Calculations on Co4PdCu (Cm) with HSE06 hybrid DFT yield a magnetic moment of 1.40 μB per atom. With HSE06 hybrid DFT, we obtain for Ga2Al2BAs5 (R3m) a formation energy per atom of -0.33 eV/atom. With DFT (PBEsol), we obtain for CuScSe2 (P3m1) an electron effective mass m* of 0.64 mₑ. With HSEsol, we obtain for V2FeIr9 (P4/mmm) (remark: not the ground state) a calculated band gap of 0.00 eV. Calculations on Li10Zn4O9 (P42/nmc) (+0.5% biaxial strain in the (001) plane) with r2SCAN+D3(BJ)-ATM yield a calculated minimum vertical band gap of 2.958 eV. With DD-r2SCANH, we obtain for sodium cyanide (Cc) (at 0.5 GPa) a calculated band gap of 9.68 eV. With r2SCAN meta-GGA, we obtain for In4AsP3S8Se8 (C2) an average volume per atom of 27.3 Å³ per atom. With MS2, we obtain for K2TaBr6 (Fm-3m) (+1.5% biaxial strain in the (001) plane) a density of states within about 0.2 eV of the Fermi energy of 1.016 states/eV per atom.